Crystal; Symmetry; Case; Theory; Remark; Result
zinc-blende InP; F-43m; Ir on In's site, net spin 0 μB at charge +2 and 1 μB at charge +1; DFT-HSE06; such values missed their lab check; "relaxation energy (charge +2, from the geometry of charge +1) 0.18 eV; Huang Rhys factor (charge +2, from the geometry of charge +1) 11; effective phonon energy (charge +2, along the +2/+1 configuration coordinate) 14 meV; relaxation energy (charge +1, from the geometry of charge +2) 0.19 eV; Huang Rhys factor (charge +1, from the geometry of charge +2) 11; effective phonon energy (charge +1, along the +2/+1 configuration coordinate) 15 meV"
InGaZnO₄ (indium gallium zinc oxide); #10; magnesium at the zinc position next to a zinc-site vacancy, Ga and Zn ordered in rows, charge -1, spin 1/2, about C1 symmetry, nucleus: O with 2 Ga at 1.87 to 2.15 Å and 2 Zn at 2.00 to 2.03 Å, 2.53 Å from the atom with the most spin; PBEsol on HSE06 geometries; this charge is never the stable one; "isotropic ¹⁷O hyperfine coupling a -1.90 MHz; axial ¹⁷O hyperfine coupling b (A∥ = a + 2b) -13.9 MHz; quadrupole coupling eQVzz/h of ¹⁷O -2.58 MHz; net spin on the atom (in its Voronoi cell) 0.082 electrons"
bilayer of MoSSe (S-Mo-Se from the bottom) on MoSe2 sliding from AbA BcB to AbA CaC stacking; -; site letters run upward, cations lowercase and anions uppercase, layers constrained to equal in-plane lattice constants; rev-vdW-DF2; not checked against measurements; "lattice constant 3.259 Å; change in the electrostatic potential step (vacuum above minus below) 133.5 mV; switchable 2D polarization (half the magnitude of the change in the vertical dipole per area) 0.591 pC/m"
amorphous SiO₂ with 4.1 OH per 100 Å² of surface; -; "MoO2Cl2 adsorbed on a full inhibitor layer of bis(dimethylamino)dimethylsilane (bound by SiMe2(NMe2)2 + H* → SiC4H12N* + C2H7N; 2.1 per nm²), simulation cell cross-section 1.45 nm²"; r²SCAN+rVV10; "one patch of a glass that a learned potential made; the slab has a lower form"; "shortest distance from the molecule's Mo to an inhibitor's N 2.38 Å; height of the precursor's Mo above the undisturbed layer's top heavy atom 2.0 Å; net Bader charge of the adsorbed molecule -0.19 e"
amorphous phase of In-Ga-Zn-O with 1:3:2 cation stoichiometry; -; Ga atom (bonded to 4 O at 1.82 to 1.84 Å), no defects, quench #5; LAK on r²SCAN geometries; "such values missed their lab check; a learned potential made the glass"; quadrupole coupling C_Q of ⁷¹Ga 6.2 MHz
m-ZrO₂; -; tellurium at the oxygen position, O site with Zr coordination number 4 and average bond distance 2.21 Å, supercell moment 1 μB for charge +3, 0 μB for charge +2, metastable atomic arrangement for charge +2; DD-r²SCAN; "it has rearranged away from the named sites; one charge is never the lowest (negative U); such values missed their lab check"; "vertical emission energy if radiative (electron capture at charge +3) 1.84 eV; vertical photoionization energy (electron release from charge +2) 4.38 eV"
amorphous Al2O3 with 7.2 OH per nm²; -; "Mo(CO)6 adsorbed on a full inhibitor layer of butanoic acid (bound by nPrCOOH + OH* → C4H7O2* + H2O; 4.5 per nm²), less one molecule per cell,, 1.11 nm² cell"; transition-state theory on optB88-vdW//r²SCAN+rVV10; "not checked against measurements; one patch of a glass that a learned potential made; the reference layer relaxed to a lower form; the slab has a lower form; with estimated vibrations"; "Arrhenius activation energy of molecular desorption (250 °C) 0.98 eV; log10 of the rate constant of molecular desorption in s⁻¹ (150 °C) 4.7; log10 of the rate constant of molecular desorption in s⁻¹ (250 °C) 6.9; log10 of the rate constant of molecular desorption in s⁻¹ (350 °C) 8.4"
reaction Ru(C2H5)Cp(CO)2* + O* → Ru(cyclo[CCHCHCHCH])(C2H5)(CO)2* + OH* on Ru(10-11); -; -; harmonic transition-state theory on RPBE//rev-vdW-DF2; a lower minimum lies just before the saddle; "log10 of the forward rate constant in s⁻¹ (200 °C, per site at unit coverages) 3.8; log10 of the forward rate constant in s⁻¹ (300 °C, per site at unit coverages) 5.4; log10 of the forward rate constant in s⁻¹ (400 °C, per site at unit coverages) 6.6"
the gas-phase dissociative ionization e⁻ + PhEt → Ph + C2H5⁺ + 2 e⁻; -; parent molecule: ethylbenzene; PBE0-D3(BJ)//ωB97X-D3(BJ); -; thermochemical threshold energy at 0 K 12.36 eV
monoclinic HfO2; P21/c; interstitial Ta, net spin 0 μB at charge +3 and 1 μB at charge +2; DFT-r2SCAN; the spin is unsure; "mass-weighted displacement ΔQ between the charge states (+3/+2) 2.68 amu^½ Å; largest displacement of an atom between the charge states (+3/+2) 0.16 Å"
the gas-phase reaction InH2(NEtMe) → InH(NEtMe) + H; -; -; ωB97M(2)//PBE0-D3(BJ); not checked against measurements; bond dissociation enthalpy at 298 K 301.3 kJ/mol
amorphous phase of In-Ga-Zn-O with 4:2:3 cation stoichiometry; -; "In atom (with a share of the trapped electrons; neighbours O at 2.18, 2.21 and 2.21 Å; nearest metal Zn at 2.65 Å; 3.98 Å from the defect) at an O vacancy holding one H (charge -1; as H on metal; the missing O was bonded to 2 In and 2 Zn; nearest metals Zn at 1.8 Å, Zn at 1.9 Å, In at 2.1 Å, In at 2.5 Å and Zn at 3.6 Å)"; DFT-r2SCAN; "a learned potential made the glass; it may ionize in a larger cell; metals trap two of the electrons, and in HSE06 such forms are almost never as stable as charge +1"; gain of s electrons in the atom's sphere (relative to the same atom without the defect) 0.22
4H-SiC; -; manganese at the silicon position, Si_h site, net magnetic moment 4 μB when the charge is -1 and 5 μB when it is -2; DD-r²SCAN; such values missed their lab check; "vertical emission energy if radiative (electron capture at charge -1) 0.90 eV; vertical photoionization energy (electron release from charge -2) 1.60 eV; vertical emission energy if radiative (hole capture at charge -2) 1.90 eV; vertical photoionization energy (hole release from charge -1) 2.60 eV"
half-Heusler MgNiBi; #216; -; TASK; not checked against measurements; product ρλ of resistivity and mean free path (constant mean free path) 11.2 ×10⁻¹⁶ Ω m²
pristine Co(0001); -; "HfCl4 adsorbed on a full inhibitor layer of 3-hexyne (bound by hexyne → C6H9* + ½ H2; 3.4 per nm²), less one molecule per cell,, simulation cell cross-section 1.47 nm²"; transition-state theory on rev-vdW-DF2//r²SCAN+rVV10; "not checked against measurements; with estimated vibrations"; "Arrhenius activation energy of molecular desorption (250 °C) 0.44 eV; log10 of the rate constant of molecular desorption in s⁻¹ (150 °C) 11.2; log10 of the rate constant of molecular desorption in s⁻¹ (250 °C) 12.2; log10 of the rate constant of molecular desorption in s⁻¹ (350 °C) 12.9"
bond scission of adsorbed CH₃C that gives CH₂C* and H* on copper (111); -; -; rev-vdW-DF2; -; "C-H distance in the transition state (breaking bond) 1.59 Å; magnitude of the transition state's imaginary frequency (rigid slab) 1125 cm-1; net Bader charge on the adsorbate in the transition state -0.56 e; zero-point correction to the forward barrier -0.16 eV"